First-principles data

[HSE06+D3(BJ)] AsPTe3 (Cm, No. 8): formation energy = 0.07 eV/atom
[r²SCAN] ferroelectric lithium tantalate (R3c, No. 161): calculated smallest direct gap = 4.319 eV [lab value: smallest direct gap 4.9 eV (298 K)]
[r²SCAN] Fe2CoPt2Ni intermetallic (P4mm, No. 99): density of states within about 0.2 eV of the Fermi level = 0.832 states/eV per atom, spin polarisation near the Fermi level = -66.44 %, largest spin moment on one atom = 3.243 μB
[GGA-PBEsol] MnRuBi4 intermetallic (P2/m, No. 10) (remark: not the ground state): density = 11.52 g/cm³, mean distance to the nearest neighbour = 2.714 Å, lattice constant a = 6.130 Å, lattice constant b = 3.378 Å, lattice constant c = 6.905 Å, β of the conventional cell = 90.24 °
[HSE12] zirconium tantalum aluminum carbide (ZrTaAlC) (P-3m1, No. 164): calculated band gap = 0.00 eV
[GGA-PBEsol] BaLa2Zn2 intermetallic (Cmmm, No. 65): formation energy = -0.12 eV/atom
[PET-OMat-S (machine-learned potential)] Y2Sc2InN5 (R3m): bulk modulus = 167 GPa
[GGA-PBEsol] barium palladium silicide (BaPdSi2) (R-3m, No. 166): volume = 21.9 Å³/atom
[GGA-PBEsol] HgNa2S3SeSi (Cm, No. 8): electron effective mass = 0.21 m_e
[GGA-PBEsol] Al4BSb5 (Imm2, No. 44) (remark: without LO-TO splitting): highest zone-center phonon = 528 cm-1
[GGA-PBEsol] AlAs2In2Sb (I-4m2, No. 119): lowest optical phonon at the zone centre (negative if imaginary) = 38.72 cm⁻¹, mean lattice thermal conductivity at 300 K = 8.826 W/(m K), lattice thermal conductivity across the c axis at 300 K = 10.35 W/(m K), mean lattice thermal conductivity at 300 K with a single isotope of each element = 8.847 W/(m K)
[r2SCAN+rVV10] MgPbSSe (P-6m2, No. 187) (remark: without LO-TO splitting): highest zone-center phonon = 354 cm-1
[optB88-vdW] cubic BaF2 (Fm-3m), -0.8% biaxial strain in the (110) plane: calculated smallest direct gap = 6.814 eV [lab value: unstrained BaF2 (fluorite, Fm-3m): smallest direct gap 11.0 eV (single crystal, Γ15-Γ1 interband transition, above exciton peak, reflection spectra)]
[r²SCAN] MgSSeZn (P-4m2, No. 115), +1% biaxial strain in the (001) plane: energy relative to the unstrained cell = 0.948 meV/atom, mean in-plane stress, positive in tension = 0.658 GPa
[GGA-PBEsol] tungsten gallium phosphide (W2GaP) (P4mm, No. 99), on the lattice of W2SiP (remark: without LO-TO splitting): highest zone-center phonon = 322 cm-1
[HISS] copper silicide (Cu4Si) (I4/m, No. 87), +2.25% uniaxial strain along [001]: calculated band gap = 0.00 eV
[rigid-ion Morse (force field)] titanium orthosilicate (TiSiO4) (Cmmm, No. 65), +1.5% shear strain between [010] and [001]: energy relative to the unstrained cell = 0.391 meV/atom, shear stress = 0.910 GPa
[GGA-PBEsol] PdCuGa2 intermetallic (P4/mmm, No. 123): bulk modulus = 139 GPa
[HISS] RuPt (P4/mmm): volume = 14.0 Å³/atom
[PET-OMat-S (machine-learned potential)] L10 iron platinum, +3% uniaxial strain along [100], other dimensions held: lowest optical phonon at the zone centre (negative if imaginary) = 145.4 cm⁻¹
[GGA-PBEsol] TiAlCu2 intermetallic (P4/nmm, No. 129): elastic constant C33 = 143.7 GPa, elastic constant C44 = 102.7 GPa, Poisson's ratio (Hill average) = 0.362, longitudinal speed of sound in a polycrystal = 5.606 km/s, transverse speed of sound in a polycrystal = 2.610 km/s, elastic Debye temperature = 368.5 K
[rVV10] MoS4Te (P2/m, No. 10), +3% biaxial strain in the (100) plane (remark: doubtful: it relaxed to a cell whose proportions differ from the given one's by over 8%): lowest optical phonon at the zone centre (negative if imaginary) = 74.72 cm⁻¹
[HSE06] TaTiZn4 intermetallic (Pmmm, No. 47): formation energy = -0.07 eV/atom
[r²SCAN] Ge4S2SeTe (Cm, No. 8), at 0.5 GPa (remark: doubtful: the k-points may have missed a band edge, or a crossing of bands): calculated band gap = 0.52 eV